Simulation summary

We ran r2SCAN+rVV10 on RbCeSe4 (P4/nbm) and found that its Nv at 300 K is 2.7e+20 per cm³, its separation of the two highest valence bands in the VBM spin channel is 0.00 eV and its absolute VBM↑–VBM↓ separation is 0.51 eV.